When Mg2SnGeN4 (Pc) (-0.75% biaxial strain in the (100) plane) is calculated with GGA-PBE, the average volume per atom is 13.0 Å³ per atom.
When LiF (rock salt, Fm-3m) is measured, the band gap is 13.7 eV (mostly low-temperature values). We ran TPSS on wurtzite LiF and found that its theoretical band gap is 8.35 eV.
When CdZn5O6 (Cm) (-1% uniaxial strain along [100]) is calculated with PET-OMAD-S (machine-learned potential), the average volume per atom is 12.4 Å³ per atom.
When Sn2S3Se (Imm2) (+1.5% biaxial strain in the (001) plane, other dimensions held) is calculated with r2SCAN meta-GGA, the theoretical band gap is 1.12 eV.
When C14 Laves phase NbFe$_{2}$ is calculated with PW91, the net spin moment is 0.70 μB/atom.
We ran GGA-PBE on YLuSi$_{2}$O$_{7}$ (C2, no. 5) (+1.6% biaxial strain in the (001) plane) and found that its longest O–X distance (X = first-shell neighbor) is 1.652 Å and its lattice strain Δd/d$_{0}$ of the (001) planes is -1.750 %.
We ran LAK on InAl2P2As (P3m1) and found that its C$_{13}$ is 37.24 GPa, its C$_{33}$ is 161.3 GPa, its C$_{44}$ is 40.84 GPa, its Poisson's ratio (Voigt–Reuss–Hill average) is 0.250, its Vickers hardness (empirical model) is 6.891 GPa and its polycrystalline longitudinal sound velocity is 6.176 km s⁻¹.
We ran GGA-PBEsol on Co2PdNi3 (P3m1) (-1.5% biaxial strain in the (0001) plane) and found that its average volume per atom is 11.0 Å³ per atom.
When Sr$_{2}$Ca$_{2}$Sb$_{2}$O (Imm2, no. 44) is calculated with GGA-PBE, the m$_{e}$* is 0.22 m_0.
We ran rev-vdW-DF2 on orthorhombic perovskite SrZrO$_{3}$ (Pnma, no. 62) (-1.5% uniaxial strain along [010]) and found that its strain energy is 2.618 meV/atom and its longitudinal stress in uniaxial tension (+) or compression (−) is -3.495 GPa.
When MgO (periclase, Fm-3m) is measured, the formation enthalpy is -143.84 kcal/mol. When zinc-blende MgO is calculated with r2SCAN meta-GGA (remark: doubtful: it includes the strain energy of another functional's geometry), the ΔH$_{f}$ is -2.89 eV/atom.
When Si$_{7}$C (Amm2, no. 38) (-2.4% biaxial strain in the (001) plane) is calculated with r2SCAN meta-GGA, the density of states within about 0.2 eV of the Fermi energy is 0.064 states/eV per atom, the strain energy is 13.69 meV/atom and the avg. in-plane stress (+ = tension) is -5.328 GPa.
In the lab, HfN (Fm-3m) shows a formation enthalpy of -88.2 kcal/mol, or -1.91 eV/atom (B1, 298 K). When rock-salt HfN (Fm-3m) is calculated with GGA-PBEsol, the ΔH$_{f}$ is -1.96 eV/atom.
When a sheet of Ga$_{2}$TeSe is calculated with HSE06 hybrid DFT (remark: doubtful), the CBM depth below vacuum is 4.06 eV.
When Y$_{2}$Ga$_{3}$Al$_{2}$N$_{7}$ (R3m, no. 160) is calculated with PET-OMAD-S+D3(BJ) (machine-learned potential), the arithmetic mean of the Voigt and Reuss shear moduli is 115.2 GPa, the VRH Young's modulus is 292.1 GPa, the C$_{11}$ is 404.8 GPa, the C$_{12}$ is 146.4 GPa, the C$_{13}$ is 81.64 GPa and the C$_{33}$ is 459.5 GPa.
When Fe$_{6}$PtCo (P4/mmm, no. 123) is calculated with MS2, the density of states within about 0.2 eV of the Fermi energy is 0.441 states/eV per atom, the spin polarisation of the electronic states near the Fermi level is -29.23 % and the highest spin magnetic moment among all atomic sites is 2.843 Bohr magnetons.